With HSE06 (partly with r²SCAN force constants) + T-matrix and Boltzmann transport, we obtain for a tungsten atom occupying a gallium lattice site in α-gallium nitride (defect charge +1, spin moment 2 μ_B, concentration 1·10²⁰ cm⁻³, neglecting scattering by free electrons and holes) (remark: the same calculation in r2SCAN missed its lab check on dopants that give free carriers; the defect's scattering is probably a little low; leaves out scattering by the defect's spin or reorientation; from a small supercell, whose images affect the defect strongly) a lattice thermal conductivity perpendicular to the c axis at 300 K of 98.6 W/m-K and a phonon thermal conductivity parallel to the c-axis at T = 300 K of 91.1 W/m-K.
Calculations on a cadmium atom occupying a silicon lattice site in β-silicon nitride in No. 176 (-2 charge state, excluding phonon scattering by free carriers, isotropic average) with HSE06 (partly with r²SCAN force constants) + T-matrix and Boltzmann transport (remark: the same calculation in r2SCAN missed its lab check on dopants that give free carriers; the defect's scattering is probably a little low; this method makes the pure crystal's conductivity far too high) yield a lattice heat conductivity for 1 × 10¹⁷ defects per cubic centimetre at 300 K of 203 W/m-K, a κ_lat(300 K) at a defect concentration of 1×10¹⁸ cm⁻³ of 190 W/m-K, a lattice thermal conductivity at 300 K for a defect concentration of 1 × 10¹⁹ cm⁻³ of 135 W/m-K and a lattice thermal conductivity κ_L (300 K, 1e20 defects/cm³) of 54.2 W/m-K.
With PBEsol (partly with r²SCAN force constants) + T-matrix and Boltzmann transport, we obtain for a tantalum interstitial defect in diamond cubic silicon (charge state +2, 3 unpaired electrons, free-carrier scattering neglected) (remark: the same calculation in r2SCAN missed its lab check on dopants that give free carriers; leaves out scattering by the defect's spin or reorientation) a lattice heat conductivity for 1 × 10¹⁷ defects per cubic centimetre at 300 K of 130 W/m-K, a κ_lat(300 K) at a defect concentration of 1×10¹⁸ cm⁻³ of 123 W/m-K, a lattice thermal conductivity at 300 K for a defect concentration of 1 × 10¹⁹ cm⁻³ of 91.4 W/m-K and a lattice thermal conductivity κ_L (300 K, 1e20 defects/cm³) of 41.0 W/m-K.
Calculations on a gold atom occupying an indium lattice site in bixbyite indium oxide in No. 206 (S₆ site of the In sublattice, no net charge) with PBEsol (partly with r²SCAN force constants) + T-matrix and Boltzmann transport (remark: the same calculation in r2SCAN missed its lab check) yield a lattice heat conductivity for 1 × 10¹⁷ defects per cubic centimetre at 300 K of 12.8 W/m-K, a κ_lat(300 K) at a defect concentration of 1×10¹⁸ cm⁻³ of 12.8 W/m-K, a lattice thermal conductivity at 300 K for a defect concentration of 1 × 10¹⁹ cm⁻³ of 12.6 W/m-K, a lattice thermal conductivity κ_L (300 K, 1e20 defects/cm³) of 11.3 W/m-K and a lattice part of the thermal conductivity at 300 K with 1 × 10²¹ defects per cm³ of 7.20 W/m-K.
With PBEsol (partly with r²SCAN force constants) + T-matrix and Boltzmann transport, we obtain for Sr on C's site in C in Fd-3m (charge +1, 3 unpaired electrons, no free-carrier scattering, 1e20 defects/cm³) (remark: the same calculation in r2SCAN missed its lab check on dopants that give free carriers; leaves out scattering by the defect's spin or reorientation; from a small supercell, whose images affect the defect strongly) a lattice thermal conductivity at 300 K with a boundary scattering length of 20 nm of 60.3 W/m-K, a lattice thermal conductivity at 300 K with a boundary scattering length of 100 nm of 151 W/m-K and a lattice thermal conductivity at 300 K with a boundary scattering length of 1000 nm of 263 W/m-K.
Calculations on a cobalt atom occupying an indium lattice site in indium gallium zinc oxide in No. 160 (ordered model, q = +1, 1 unpaired electron(s), no phonon–free-carrier scattering, 1×10²⁰ cm⁻³ defects, direction-averaged) with HSE06 (partly with r²SCAN force constants) + T-matrix and Boltzmann transport (remark: the same calculation in r2SCAN missed its lab check on dopants that give free carriers; the defect's scattering is probably a little low; leaves out scattering by the defect's spin or reorientation; the change in the bonds probably reaches beyond the atoms calculated; the real, disordered material conducts heat much less well) yield a κ_L (300 K, defect IFC perturbation only) of 22.3 W/m-K.
With HSE06 (partly with r²SCAN force constants) + T-matrix and Boltzmann transport, we obtain for a carbon atom occupying an oxygen lattice site in α-alumina in No. 167 (charge q = 0, 2S = 2, n_def = 1×10²⁰ cm⁻³, direction-averaged) (remark: the same calculation in r2SCAN missed its lab check; leaves out scattering by the defect's spin or reorientation) a lattice thermal conductivity at 300 K with a boundary scattering length of 20 nm of 12.1 W/m-K, a lattice thermal conductivity at 300 K with a boundary scattering length of 100 nm of 20.1 W/m-K and a lattice thermal conductivity at 300 K with a boundary scattering length of 1000 nm of 29.7 W/m-K.
Calculations on V_O in m-zirconia (+2 charged defects on 4-coordinated O sites, excluding scattering by free electrons and holes, mean over crystal directions) with HSE06 (partly with r²SCAN force constants) + T-matrix and Boltzmann transport (remark: the same calculation in r2SCAN missed its lab check on dopants that give free carriers; the defect's scattering is probably a little low; the host's anharmonic force constants fit less well than usual; a lower structure may have been missed; this charge state may not be the stable one) yield a lattice part of the thermal conductivity at 300 K with 1 × 10²¹ defects per cm³ of 5.02 W/m-K.